Formula  Space group  System  Method  Mass density [g/cm3]  Mean nearest-neighbour (NN) spacing [Å]
ScMn6Al2Ge4  P-6m2  spins alternating (10-11) planes  PBEsol  6.897  2.502